At the rev-vdW-DF2 level, the reaction TiCpCl3* → Ti(cyclo[CCHCHCHCH])Cl3* + H* on Al-terminated Al3Ti(110) precovered with 5.0 C2H5 per nm² (cell cross-section 1.4 nm^2) (remark: this method missed its lab check on clean surfaces' barriers; the layer rearranges into a higher form than its reference, and a lower one may exist) shows an intrinsic activation energy of the surface step, from the adsorbed reactant of 2.39 eV and an E_a,app (from the gas-phase reactant) of 1.92 eV.

At the LAK on r²SCAN geometries level, a Zn atom (bonded to 4 O; 3.24 Å from the defect) at an O vacancy holding one H (charge +1; as H on metal; the missing O was bonded to 2 In, 1 Ga and 1 Zn; nearest metals Ga at 1.7 Å, In at 2.2 Å, In at 2.5 Å, Zn at 2.5 Å and Ga at 3.2 Å) in a-In–Ga–Zn–O with cation ratio In:Ga:Zn = 2:1:3 (remark: such values missed their lab check; a learned potential made the glass; the sign means little, as η is near 1) shows an electric quadrupole interaction constant C_Q(⁶⁷Zn) of 30.0 MHz.

According to DFT-r2SCAN, F_O-doped α-Ga2O3 (R-3c) at 4.17% O-site occupancy (2.6×10^21 cm^-3) (periodic array of neutral dopants, at the undoped r2SCAN lattice, site symmetry 2) (remark: not checked against measurements) has a mean radius R_1 of the first coordination shell of F of 2.136 Å, a shortest distance from F to an atom in its first coordination shell of 2.008 Å, a longest F nearest-neighbor bond length of 2.264 Å, a F offset from the regular lattice position of 0.13 Å and a mean NN distance d_NN of the replaced atom (undoped host) of 1.999 Å.

According to DFT-r2SCAN, Na on Ca's site next to interstitial F in CaF2 (Fm-3m) (charge 0) has a Bader atomic charge at a single F site (distance to defect centre: 3.2 Å) of -0.84 e, a Bader atomic charge at a single Ca site (distance to defect centre: 3.4 Å) of 1.68 e, a Ca Bader charge (mean of 2 atoms, 3.6 Å from defect centre) of 1.69 e, a F Bader charge (mean of 2 atoms, 3.8 Å from defect centre) of -0.85 e, a Bader atomic charge at a single F site (distance to defect centre: 4.0 Å) of -0.85 e and a Bader atomic charge at a single F site (distance to defect centre: 4.1 Å) of -0.75 e.

At the DFT-r2SCAN level, a K-on-Al substitution (K(Al)) in ordered Ga0.875Al0.125As (F-43m, no. 216) (ordered phase of the alloy) shows a no. of unpaired e⁻ (charge 0) of 0.0, a no. of unpaired e⁻ (charge -1) of 1 and a no. of unpaired e⁻ (charge -2) of 0.0.

At the DFT-r2SCAN level, Ni interstitial in a-MgAl2O4 (total charge +1, E_F halfway between the band edges, sample mean over cells with the metal at each cell's lowest-energy site) (remark: not checked against measurements; a learned potential made the glass) shows an E_sol (ref. bulk Ni) of 1.60 eV and a solution energy relative to a free Ni atom of -2.99 eV.

According to DFT-r2SCAN, an O atom (bonded to 1 Ga and 2 Zn; 3.16 Å from the defect) at an O vacancy holding one H (charge +1; as H on metal; the missing O was bonded to 1 Ga and 3 Zn; nearest metals Zn at 2.0 Å, Zn at 2.0 Å, Ga at 2.1 Å, Zn at 2.1 Å and Ga at 3.2 Å) in a-Ga-Zn-O (cation ratio Ga:Zn = 1:1) (remark: such values missed their lab check; a learned potential made the glass; the sign means little, as η is near 1) has an electric quadrupole coupling constant C_Q of the O-17 nucleus of 4.65 MHz and a quadrupolar asymmetry of 0.93.

According to LAK on r²SCAN geometries, an O atom (bonded to 3 In and 1 Zn; 3.19 Å from the defect) at interstitial H (charge +1; as a hydroxyl; nearest metals Zn at 2.3 Å, In at 2.6 Å, In at 2.6 Å, In at 2.6 Å and In at 3.0 Å) in a-In–Ga–Zn–O with cation ratio In:Ga:Zn = 3:1:1 (remark: such values missed their lab check; a learned potential made the glass; the structure isn't a minimum in HSE06; includes a lasting rearrangement of the glass) has an electric quadrupole coupling constant C_Q of the O-17 nucleus of 2.35 MHz.

At the DD-r²SCAN level, a C-on-Si antisite adjacent to a vanadium-on-Si substitution in 4H-silicon carbide (P6_3mc, no. 186) (most stable configuration of each charge state) (remark: not checked against measurements) shows a transition level ε(0/−1) measured from the VBM of 2.14 eV, a ∂(ε(0/-1) − E_VBM)/∂P of 16 meV/GPa and a d(E_C − E_T)/dp, 0/-1 level of -13 meV/GPa.

According to DFT-r2SCAN, one extra Sn atom in hafnium nitride (Fm-3m, no. 225) (on a N site, having kicked out the N atom) has a net Bader charge of tin of -0.72 e, a Sn site moment, m(Sn) of 0 Bohr magnetons, a relaxation volume of 33.0 Å³, a shortest tin-nitrogen distance of 2.03 Å and a shortest tin-hafnium distance of 2.49 Å.

According to r²SCAN+rVV10, wurtzite GaN with Zn on 16.7% of the cation sites and Sn on 16.7% of the cation sites (stress-free, one quasi-random Ga32Zn8Sn8N48 cell, lowest unconstrained path found for polarization reversal in 48 formula units) has a transition-state cell volume normalised by the number of cation sites of 24.56 Å³, a c/a ratio at the transition state of 1.644 and a calculated electronic band gap (at the transition state) of 0.6 eV.

According to RPBE on r²SCAN geometries, Os impurity in iridium monosilicide (Pnma, no. 62) (rich limits from the elemental reference phases or the onset of spontaneous vacancy formation, neglecting secondary compound phases) (remark: the same calculation in r2SCAN missed its lab check; this route is in doubt) has an activation energy for Ir-vacancy-mediated diffusion at equilibrium under Ir-rich conditions, referenced to the most stable site of 4.33 eV and an activation energy for Ir-vacancy-mediated diffusion at equilibrium under Si-rich conditions, referenced to the most stable site of 3.01 eV.